| Crystal | Space group | Case | Functional | Remark | Result |
|---|---|---|---|---|---|
| monoclinic HfO2 | P21/c | C on O's site next to Sc on Hf's site, charge +2, at a 3-fold site of O, C1 symmetry, local vibrational mode: the 2nd highest of 2, mainly a stretch of O-C | DFT (r2SCAN) | its lab check passed, but had no case like this; may lie within the host's longitudinal optical band | ω_harm 859 cm^-1; harmonic frequency with ¹³C substituted for ¹²C at the defect C atom 840 cm^-1; harmonic wavenumber after ¹⁶O → ¹⁸O isotopic substitution of one oxygen atom 1.44 Å from the defect's carbon 846 cm^-1 |
| clean (10-10) surface of GaN | - | reaction Si (adatom) + Ga (top layer) → Si (top layer) + Ga (adatom) (an adatom's exchange into the top layer), surface cell area 1.32 nm² | rev-vdW-DF2//r2SCAN+rVV10 | not checked against measurements | ΔE_rxn -1.67 eV |
| C_i near the SiO₂/4H-SiC interface, polar (0001) and (000-1) faces | - | 6.1 Å into the 4H-SiC from interface 2, the C face, (000-1), of 4H-SiC against SiO2, bonded to 1 C + 2 Si at charge +2, bonded to 4 Si at charge -2 | TASK | one site in one model; the same calculation in HSE06 missed its lab check | ε(+1/0) − E_VBM, 4H-SiC 1.37 eV |
| amorphous phase of In-Ga-Zn-O with 1:3:2 cation stoichiometry | - | O atom (bonded to 2 Ga and 1 Zn; 2.99 Å from the defect) at an O vacancy holding one H (charge +1; as H on metal; the missing O was bonded to 1 Ga and 3 Zn; nearest metals Ga at 1.7 Å, Zn at 2.1 Å, Zn at 2.1 Å, Zn at 2.3 Å and Ga at 3.0 Å) | LAK on r2SCAN geometries | such values missed their lab check; a learned potential made the glass | oxygen-17 quadrupolar coupling C_Q 5.23 MHz |
| gas-phase reaction cyclo[C(CHCH2)CHCHCHCHCH] → cyclo[C(CCH2)CHCHCHCHCH] + H | - | - | a collision-limit estimate on ωB97M(2)//PBE0-D3(BJ) with Lindemann falloff | not checked against measurements | log10 of the upper-bound first-order rate constant (s⁻¹) at 300 °C under 100 Pa of N₂ -22.6 |
| Pca2_1 Hf₀.₅Zr₀.₅O₂ (101) slab in vacuum (8 cation layers) | - | polar axis c, Hf and Zr in alternate planes, with 1 × (O replaced by N on the positive face and H⁺ added on the negative face) per 37 Å² cell | r2SCAN+rVV10 | not checked against measurements | polar displacement in the middle of the film as a fraction of the bulk value, along the bulk displacement direction 103 %; magnitude of the cation off-centring relative to the anions, parallel to the surface, at the centre of the film 0.210 angstrom; polar shift of the cation sublattice against the anion sublattice at the slab center, toward the positive face 0.213 angstrom |
| wurtzite GaN alloyed with Mg and Ta at 16.7% and 8.33% of the cation sites, respectively | - | fully relaxed, single Ga₃₆Mg₈Ta₄N₄₈ SQS, single domain | DFT (r2SCAN) | the same calculation in r2SCAN+rVV10 missed its lab check | d33 4.4 pm/V; d31 -1.9 pm/V; d15 -2.9 pm/V; effective piezoelectric coefficient d33,f of a clamped film along c 3.19 pm/V |
| C at the Ir(111)/TaN(0001) coincidence interface with Ta-terminated WC-type TaN | - | areal solute density 1/1.02 nm⁻², commensurate 16:13 surface cells, θ = 13.9°, ε(TaN) = 2.7%, 2.7% | RPBE | not checked against measurements; an idealized interface, with no sites tried inside the TaN | solute trapping energy at the most stable trap site relative to an interstitial site in bulk Ir, negative if trapped -1.93 eV |
| sublimation 1/2 La2(C4H14NSi2)6(s) → LaC12H42N3Si6(g) (C4H14NSi2 has SMILES C[SiH](C)[N-][SiH](C)C) | - | molecular solid, space group: P-1, formula units per primitive cell: 2 | rev-vdW-DF2 | this method missed its lab check on differences between like compounds | zero-point energy contribution to the sublimation enthalpy -11.0 kJ/mol |
| titanium nitride | Fm-3m | Pd_N | PBEsol on r2SCAN geometries | not checked against measurements | Pd impurity formation energy, referenced to bulk Pd and N₂ 6.85 eV |
| gaseous ZnEt(NEtMe)⁻ | - | doublet, anion of: ethyl(ethylmethylamido)zinc | ωB97X-D3(BJ) | the ion is at best metastable | zero-point vibrational energy 4.699 eV |
| amorphous phase of In-Ga-Zn-O with 3:1:2 cation stoichiometry | - | Ga atom (neighbours O at 1.80, 1.87 and 1.88 Å; H at 1.67 Å; nearest metal Zn at 3.04 Å; 1.67 Å from the defect) at an O vacancy holding one H (charge 0; as H on metal; the missing O was bonded to 3 In and 1 Ga; nearest metals In at 2.0 Å, Ga at 2.1 Å, In at 2.2 Å, In at 2.3 Å and Zn at 3.2 Å) | DFT (r2SCAN) | not checked against measurements; a learned potential made the glass; it may ionize in a larger cell; this method's Ga and In couplings were 30 to 70% too small in two measured radicals; the isotropic part lacks core polarization; this form is never the stable one in HSE06 | a_iso for ⁶⁹Ga 197 MHz; ⁶⁹Ga principal HFCC (smallest in magnitude) 180 MHz; principal value of A(⁶⁹Ga) with the second-largest magnitude 181 MHz; largest-magnitude principal value of the ⁶⁹Ga hyperfine tensor 229 MHz |
| amorphous AlOF | - | reaction Al(C2H5)3* → Al vacancy + Al(C2H5)3(g) at a top Al atom (originally bonded to 4 F and 2 O), 1.39 nm² cell of a rebuilt version of the surface | rev-vdW-DF2//r2SCAN+rVV10 | not checked against measurements; a state may be metastable; one site of one small amorphous model | energy cost of releasing the etch product from the surface into the gas phase 1.68 eV |
| α-cristobalite SiO₂(101) with 4.9 Q3 silanols (single Si-OH) per nm² | - | reaction O-Hf(C5H5)(NMe2)2* + O3 → O-Hf(C5H5)(NMe2)(NMeCH2-OOOH)* (oxidant's insertion; following O-H* + HfCp(NMe2)3 → O-Hf(C5H5)(NMe2)2* + HNMe2; the grafted Hf is bonded to one O of the surface), surface cell area 1.63 nm² | HSE06-D3(BJ)//r2SCAN+rVV10 | not checked against measurements; a barrierless path may exist; a higher saddle may lie on the way; a lower path may exist; its electronic state is in doubt; one determinant describes ozone poorly | ETS − E(separated reactants) -0.30 eV; reverse barrier 2.41 eV |
| gaseous MoH(CO)⁺ | - | quintet, cation of: carbonylhydridomolybdenum | ωB97X-D3(BJ) | - | mode 1 harmonic frequency (6 modes sorted low to high) 257 cm^-1; mode 2 harmonic frequency (6 modes sorted low to high) 295 cm^-1; mode 3 harmonic frequency (6 modes sorted low to high) 324 cm^-1; mode 4 harmonic frequency (6 modes sorted low to high) 479 cm^-1; mode 5 harmonic frequency (6 modes sorted low to high) 1986 cm^-1; mode 6 harmonic frequency (6 modes sorted low to high) 2296 cm^-1 |
| decomposition of surface-bound cyclo[CH(SiH)CHCHCHCH] to surface cyclopentadienyl and surface SiH on NiSi₂(111) terminated by Si | - | - | RPBE//rev-vdW-DF2 | - | ETS − EIS, with the adsorbed reactant as initial state 0.34 eV |
| Cu_Ta substitutional defect in amorphous Ta₄₀W₃₅Si₂₅ | - | averaged over sites | DFT (r2SCAN) | not checked against measurements; a learned potential made the glass; only 1 site gave a value; sites were chosen for an easy hop of the host's atom | Eb(solute–V_Ta), neighbouring pair, positive for attraction 0.01 eV; Em into a neighbouring V_Ta 0.43 eV; activation energy of the vacancy hop relative to that of Ta itself (difference in barriers minus vacancy binding) -0.04 eV |
| gas-phase dissociative electron attachment e⁻ + SnMeBr3 → SnBr3 + CH3⁻ | - | - | r2SCAN-D4//ωB97X-D3(BJ) | not checked against measurements | 0 K thermochemical threshold energy 2.60 eV |
| InGaZnO₄ (amorphous, quench rate = 3 K/ps) | - | O atom (bonded to 2 In, 1 Ga and 1 Zn; 3.59 Å from the defect) at an O vacancy (charge 0; the missing O was bonded to 3 In; nearest metals In at 1.9 Å, In at 2.0 Å, In at 2.1 Å, Zn at 2.9 Å and Ga at 3.4 Å) | LAK on r2SCAN geometries | such values missed their lab check; a learned potential made the glass | oxygen-17 quadrupolar coupling C_Q -2.22 MHz |
| amorphous In-Ga oxide (In:Ga = 3:1) | - | Ga atom (bonded to 5 O; 3.25 Å from the defect) at interstitial H (charge -1; as a hydroxyl; nearest metals In at 2.6 Å, In at 2.7 Å, In at 2.8 Å, In at 2.9 Å and In at 3.1 Å) | DFT (r2SCAN) | such values missed their lab check; a learned potential made the glass; it may ionize in a larger cell; metals trap two of the electrons, and in HSE06 such forms are almost never as stable as charge +1 | ⁷¹Ga quadrupole coupling C_Q (eQV_zz/h) 6.7 MHz; quadrupolar asymmetry parameter ηQ 0.34 |
| bare Ru(0001) | - | reaction Ru(chd)(CO)3 → Ru(chd)(CO)2* + CO* (Ru(chd)(CO)3 = tricarbonyl(1,3-cyclohexadiene)ruthenium) at a full inhibitor layer of 3-hexyne (bound by hexyne → C6H9* + ½ H2; 3.2 per nm²), 1.57 nm² cell | rev-vdW-DF2//r2SCAN+rVV10 | not checked against measurements; a higher saddle may lie on the way; from a constrained structure, not a true saddle | energy of the transition state with respect to the separated reactants 1.31 eV; ETS − EIS, with the adsorbed state as initial state (IS) 1.71 eV; ΔE‡ shift of the TS level by the inhibitor (inhibited − uninhibited, best site on each) 4.74 eV |
| model native oxide of W: a-WO₃, 4.1 OH nm⁻² | - | H2 adsorbed, 1.46 nm² surface unit cell | r2SCAN+rVV10 | one patch of a glass that a learned potential made | supercell dipole moment change due to adsorption, positive when the positive end points to the vacuum 0.02 e Å; ZPVE contribution to the adsorption energy 0.07 eV; entropy of adsorption in the harmonic approximation at 250 °C and 1 bar -82 J/(mol K) |
| one Sb-for-Si substitution 1.9 Å deep in NbSi₂(10-12) with Si termination | - | - | rev-vdW-DF2 | this method missed its lab check on pure metals | E_subst for Sb replacing Si, with μ(Sb) = E(SbH₃, gas) − (3/2)E(H₂, gas) and μ(Si) = E(solid Si) per atom -0.19 eV; segregation energy E_seg with respect to the same type of site at a depth of 4.1 Å (negative if this site is favoured) -0.08 eV |
| gas-phase dissociative ionization e⁻ + TiF4(NMe3) → TiF3(NMe3) + F⁺ + 2 e⁻ | - | - | PBE0-D3(BJ)//ωB97X-D3(BJ) | not checked against measurements | 0 K thermochemical threshold energy 22.70 eV |